Simulation summary

[HSE] Cu2HgGeTe2SSe (Cm, monoclinic), uniaxially strained by -1.2% along [001]: strain energy = 0.783 meV per atom, applied uniaxial stress (σ > 0 for tension) = -0.803 GPa
[DFT-LDA] Rb2CaBr2I2 (I4/mmm): calculated E_g = 3.77 eV
[r²SCAN] half-Heusler TiPtGe (F-43m, cubic), uniaxially strained by -1% along [001]: minimum optical phonon frequency ω_min at the Γ point (imaginary modes negative) = 197.5 cm-1
[GGA-PBEsol] Ti2HfZn3 intermetallic (P4/mmm, tetragonal) (remark: without LO-TO splitting): ω_max(Γ) = 247 cm-1